Simulation summary

compound & space group & method & result \\
\hline
YNiP$_{2}$ & I-4m2 & r2SCAN & reflectivity (450 nm) 41 %; reflectivity (550 nm) 45 %; reflectivity (633 nm) 43 %; reflectivity (650 nm) 43 % \\
InHfF$_{5}$ & P2$_{1}$/c & r2SCAN & Hf quadrupolar coupling magnitude 1246 MHz; frequency of the uppermost Hf NQR line 264 MHz \\
Nb$_{5}$PdAu$_{4}$ & P4/mmm & r2SCAN & nearest-neighbour Au–Au distance 2.85 Å; nearest-neighbour Nb–Nb distance 2.85 Å; nearest-neighbour bond length d(Nb–Pd) 2.85 Å \\
cubic CsPbBr3 & Pm-3m & r2SCAN+rVV10 & average Cs Bader charge 0.89 e; average Pb Bader charge 1.18 e; average Br Bader charge -0.69 e \\
YNiCu$_{2}$ & Cmcm & r2SCAN & lightness (L*) 82; a* value -3; CIELAB b* 4; C* (CIELAB color) 5 \\
PtF4 & Cmce & r2SCAN+rVV10 & theoretical E$_{gap}$ 0.51 eV \\
Li$_{3}$Pt$_{2}$In$_{3}$ & R3m & r2SCAN & interband ε$_{2}$ at 0.5 eV 71; interband ε$_{2}$ at 0.75 eV 53; interband ε$_{2}$ at 1 eV 27; interband ε$_{2}$ at 1.25 eV 12; interband ε$_{2}$ at 1.5 eV 7.2; interband ε$_{2}$ at 2 eV 3.4 \\
La$_{2}$Ir$_{3}$CuAs$_{4}$ & P-4m2 & r2SCAN & density of states at the Fermi energy including spin-orbit interaction 0.49 per eV per atom \\
NaAgNpBr$_{6}$ & P-31c & HSE06 & theoretical E$_{gap}$ 2.51 eV \\
Sc4Pt5In & P4/mmm & r2SCAN & width of the hyperbolic frequency range 0.00 eV; average imaginary part of the interband relative permittivity (800–2500 nm) 22 \\
KAgReCl6 & P-31c & r2SCAN+rVV10 & m$_{h}$* (ab plane) 6.8 m_e; m$_{h}$* along c 39 m_e \\
CsRbAgP & P21/m & r2SCAN+rVV10 & Rb quadrupolar coupling magnitude 9.07 MHz; frequency of the uppermost Rb NQR line 4.60 MHz; principal EFG component V$_{zz}$ at the Ag site -23.4 ×10²¹ V/m²; Ag quadrupolar asymmetry parameter η$_{Q}$ 0.09; principal EFG component V$_{zz}$ at the P site -2.77 ×10²¹ V/m²; P quadrupolar asymmetry parameter η$_{Q}$ 0.49 \\
Sr$_{10}$MgRu$_{4}$O$_{20}$ & I4/m & r2SCAN & mean atomic volume 13.7 Å3/atom \\
C26H26F2O2Ti & C2 & r2SCAN+rVV10 shifted to the HSE06 gap & real part of the refractive index at 589 nm with the electric field 44° off the a axis 1.74; RI at 589 nm (along b) 1.78; index of refraction at 589 nm for light polarized 45° from the c-axis 1.90 \\
CrNiRuRh & Pmmm & r2SCAN+SOC & anisotropy constant K 2.74 MJ/m³; MCA energy 0.29 meV per magnetic atom \\
BaCo2(PO4)2 & R-3 & GW (G0W0@r2SCAN) & theoretical smallest direct gap 3.20 eV; theoretical band gap in the presence of spin-orbit coupling 2.96 eV; abs(E$_{VBM}$↑ − E$_{VBM}$↓) 1.25 eV; magnitude of the conduction-band-edge exchange splitting 1.82 eV; Z$_{VBM}$ 0.67; Z(CBM) 0.65 \\
BaLa$_{4}$In$_{5}$ & P4/mmm & r2SCAN & lightness (L*) 83; a* value -4; CIELAB b* 4; C* (CIELAB color) 5 \\
NbFeGe & Amm2 & r2SCAN & mean atomic volume 14.7 Å3/atom \\
TiCoPtAl & F-43m & r2SCAN & ΔH$_{f}$ -0.88 eV per atom \\
GdMgPt & P-62m & r2SCAN & interband ε$_{2}$ at 3 eV 8.0; interband ε$_{2}$ at 5 eV 7.5 \\
NaInCl$_{3}$ & R3 & r2SCAN+rVV10 shifted to the HSE06 gap & long-wavelength refractive index 1.83; high-frequency relative permittivity 3.33; refractive index at a wavelength of 589 nm 1.89; long-wavelength Δn 0.005; Δn(589 nm) 0.001; Abbe number 17 \\
C$_{14}$H$_{10}$O$_{4}$S$_{2}$ & C2/c & r2SCAN+rVV10 & occupation n_3p per S atom 3.8; DOS-weighted average of E − E$_{VBM}$ over occupied S 3p states -3.23 eV \\
Pd7GaP2Te2 & I4/mmm & r2SCAN & plasma energy ħω_p 4.83 eV; rms band velocity at the Fermi level 7.83 ×10⁵ m/s; ρ·λ 18.1 ×10⁻¹⁶ Ω m²; lowest Drude plasma frequency 1.73 eV; maximum plasma frequency 5.78 eV; ρλ product along the best axis 13.2 ×10⁻¹⁶ Ω m² \\
Co(NO$_{3}$)$_{2}$·2H$_{2}$O & P2$_{1}$/c & r2SCAN+U+rVV10 & N quadrupolar coupling magnitude 0.387 MHz; frequency of the uppermost N NQR line 0.373 MHz \\
TaNb$_{12}$Pt$_{3}$ & Pmmm & r2SCAN & shear modulus of elasticity 92.3 GPa; Young modulus 241 GPa; Poisson's ratio σ 0.31; theoretical density 11.1 g/cm3; bulk modulus (K) 209 GPa; universal elastic anisotropy (A$_{U}$) 0.35 \\
KAu$_{3}$In$_{4}$ & P4/mmm & r2SCAN & ε$_{1}$ at 633 nm -21; imaginary relative permittivity (2nk) at 633 nm 17 \\
Nb$_{3}$Al$_{2}$N & P4$_{1}$32 & r2SCAN & bulk modulus 208 GPa \\
CaBiInCl$_{6}$ & P-31c & r2SCAN & r²SCAN bandgap excluding SOC 3.24 eV \\
Sc$_{10}$Ge$_{4}$N$_{3}$ & I4/mmm & r2SCAN & interband ε$_{2}$ at 0.5 eV 35; interband ε$_{2}$ at 0.75 eV 20; interband ε$_{2}$ at 1 eV 24; interband ε$_{2}$ at 1.25 eV 25; interband ε$_{2}$ at 1.5 eV 14; interband ε$_{2}$ at 2 eV 11 \\
MnBr$_{2}$·2H$_{2}$O & C2/m & r2SCAN+U+rVV10 & magnetic moment 0.00 μB per atom \\
Sc$_{6}$CuSe$_{2}$ & P-62m & r2SCAN & (ρλ)_max (worst transport axis) 55.1 ×10⁻¹⁶ Ω m²; transport spin polarization P$_{t}$ 22 % \\
NiCu$_{4}$Au$_{5}$ & P4/mmm & r2SCAN & ΔH$_{f}$ -0.02 eV per atom \\